trirutile-type magnesium tantalate by DFT-PBEsol → formation energy -2.96 eV per atom
ordered Mg$_{0.2}$Zn$_{0.8}$O(1 0 0) slab [C2/m], 13.0 Å thick film by DFT (LDA) → ionization energy 5.04 eV
B$_{2}$Fe$_{3}$Ni [Fmm2] by PET-OMat-S (machine-learned potential) → bulk modulus B$_{0}$ 221 GPa
ordered Li$_{2}$Se$_{0.25}$S$_{0.75}$ [Pm$\bar{3}$m], neutral point defect $\mathrm{Li_{Se}}$, relative to the pure elements, supercell of 48 atoms by DFT-PBE → defect formation enthalpy ΔH$_{f}$ 6.47 eV